1. cubic indium sesquioxide, substitutional Al impurity at the In site adjacent to a substitutional N impurity at the O site, charge 0, C1 symmetry, local vibrational mode: the 2nd highest of 3, in a phonon gap: HSE06 at r²SCAN's lattice (remark: its lab check passed, but had no case like this) harmonic vibrational frequency 274 cm⁻¹
2. rutile magnesium difluoride (space group #136), substitutional Pb impurity at the Mg site: r²SCAN with HSE06 band edges (remark: spin-orbit coupling matters here, and is left out; the host's gap may be too narrow) (+/0) thermodynamic transition level above the valence band edge 2.91 eV, (+/0) thermodynamic transition level below the conduction band edge 6.56 eV, (0/-) thermodynamic transition level above the valence band edge 9.12 eV, (0/-) thermodynamic transition level below the conduction band edge 0.35 eV